Computed values

When the reaction SnCl4 → SnCl3* + Cl* (opening one of the surface's Si-O bonds) on amorphous SiO$_2$ dried to 1.4 free OH per nm², with strained Si atoms exposed (surface cell area 1.45 nm²) is calculated with optB88-vdW//r2SCAN+rVV10 (remark: r2SCAN+rVV10 missed its lab check on barriers; an unconfirmed saddle; one patch of a glass that a learned potential made; the slab has a lower form), the activation energy E$_a$ referenced to the adsorbed state is 0.66 eV and the saddle-point energy relative to the isolated reactants is -0.28 eV.